Calculated properties

Crystal, Case, Theory, Remark, ΔE_seg from a substitutional site in bulk RhAl (negative = attractive) [eV]
Si substituting for Al at the Σ5 (310)[001] symmetric tilt grain boundary in CsCl-type RhAl, "substituting for Al 1.3 Å from the boundary plane, one solute atom per 0.84 nm²", r2SCAN, not checked against measurements, -0.56
P on the Al site at the coincidence interface between RhAl(110) and O-terminated α-quartz SiO₂(0001), "solute on an Al site, 3.3 Å from the interface, 1.25 nm²/solute, 10:6 matched surface cells, rotated 0°, SiO₂ strained by 0.9%/-1.1%", r2SCAN, "not checked against measurements; an idealized interface, with no sites tried inside the SiO2; the partner has distorted", -1.64